* MgSnO2 in P21/m, -1% uniaxial strain along [010]: revPBE+D3(BJ) hole mass (harmonic mean over directions) 1.150 m_e, energy relative to the unstrained cell 0.350 meV/atom, uniaxial stress, positive in tension -0.621 GPa
* orthorhombic NiRu₂VSi₂ in Pmc2₁: SevenNet-0 (machine-learned potential) formation energy -0.53 eV/atom
* Hf2Ti2VN5 in Imm2: revTPSS (remark: doubtful: it includes the strain energy of another functional's geometry) formation energy -1.64 eV/atom
* alpha-germanium nitride: GGA-PBEsol volume 12.5 Å³/atom